Simulation summary

r2SCAN+rVV10 gives C₁₂H₁₂CuN₁₀O₆ (P-1) a bulk modulus of 17 GPa.